First-principles data

According to WC, monoclinic Ag1 Au1 Ga2 Se4 (P2/m, #10) has an energy of mixing from AuGaSe2 and AgGaSe2 in the P42/m structure of 0.952 meV/atom.